{"formula": "tetragonal BaCaNb2O6", "sg": "P4/mmm", "xc": "DFT (r2SCAN)", "formation enthalpy [eV per atom]": -3.09}
{"formula": "monoclinic KInPo", "sg": "P21/m", "xc": "DFT (r2SCAN)", "formation enthalpy [eV per atom]": -0.72}
{"formula": "Mn5Co", "sg": "Amm2", "xc": "SevenNet-0 (machine-learned potential)", "formation enthalpy [eV per atom]": -0.02}
{"formula": "monoclinic Mg2Nb3O8", "sg": "C2/m", "xc": "DFT (r2SCAN)", "remark": "doubtful: a missing or small moment may come from starting with too little spin, or none", "formation enthalpy [eV per atom]": -2.80}
{"formula": "Zn2HfSiO6", "sg": "R3", "xc": "SevenNet-0 (machine-learned potential)", "formation enthalpy [eV per atom]": -2.33}
{"formula": "orthorhombic Hf4TiAl3", "sg": "Fmmm", "xc": "DFT (r2SCAN)", "formation enthalpy [eV per atom]": -0.28}
{"formula": "trigonal AuGe4", "sg": "P3121", "xc": "DFT (PBEsol)", "formation enthalpy [eV per atom]": 0.14}
{"formula": "MoCrGaC", "sg": "P-3m1", "xc": "AM05", "remark": "doubtful: it includes the strain energy of another functional's geometry", "formation enthalpy [eV per atom]": -0.18}
{"formula": "Pb2MgHgS4", "sg": "Pmm2", "xc": "SevenNet-0 (machine-learned potential)", "formation enthalpy [eV per atom]": -0.58}
{"formula": "orthorhombic Ca2Mg2SiGe", "sg": "Pmc21", "xc": "r2SCAN+D3(BJ)", "formation enthalpy [eV per atom]": -0.60}
{"formula": "tetragonal W2NbAl5", "sg": "I4/mmm", "xc": "PET-OMAD-S (machine-learned potential)", "formation enthalpy [eV per atom]": -0.13}
{"formula": "orthorhombic In4AlP3As2", "sg": "Imm2", "xc": "DFT (PBEsol)", "formation enthalpy [eV per atom]": -0.26}
{"formula": "rhombohedral CdZn3S3Te", "sg": "R3m", "xc": "PET-OMat-S (machine-learned potential)", "formation enthalpy [eV per atom]": -0.64}
{"formula": "hexagonal ZrAgSn", "sg": "P-62m", "xc": "hybrid DFT (HSE06)", "formation enthalpy [eV per atom]": -0.23}
{"formula": "orthorhombic Ti2V2CN3", "sg": "Cmmm", "xc": "DFT-LDA", "remark": "doubtful: it includes the strain energy of another functional's geometry", "formation enthalpy [eV per atom]": -1.76}
{"formula": "V2Co3NiSi6", "sg": "R3m", "xc": "mBEEF", "remark": "doubtful: it includes the strain energy of another functional's geometry", "formation enthalpy [eV per atom]": -0.28}
{"formula": "trigonal CoNi8CuSn2", "sg": "P3m1", "xc": "DFT (r2SCAN)", "formation enthalpy [eV per atom]": 0.03}
{"formula": "RbTmSe2", "sg": "R-3m", "xc": "SevenNet-l3i5 (machine-learned potential)", "formation enthalpy [eV per atom]": -1.73}
{"formula": "hexagonal TiPtSi", "sg": "P-62m", "xc": "DFT (r2SCAN)", "formation enthalpy [eV per atom]": -1.03}
{"formula": "orthorhombic NiPdIn2", "sg": "Pmmm", "case": "Pmmm order", "xc": "DFT (PBEsol)", "formation enthalpy [eV per atom]": -0.32}
{"formula": "monoclinic NbMo2Mn6Si3", "sg": "C2/m", "xc": "rMS-RPBEl", "remark": "doubtful: it includes the strain energy of another functional's geometry", "formation enthalpy [eV per atom]": -0.23}
{"formula": "orthorhombic NbWTi2Te8", "sg": "Pmm2", "xc": "rev-vdW-DF2", "formation enthalpy [eV per atom]": -0.42}
{"formula": "Ti2Nb3Ru5", "sg": "P4/mmm", "xc": "TM", "remark": "doubtful: it includes the strain energy of another functional's geometry", "formation enthalpy [eV per atom]": -0.43}
{"formula": "tetragonal Ag2CoAl3", "sg": "P4/mmm", "xc": "DFT (r2SCAN)", "formation enthalpy [eV per atom]": -0.20}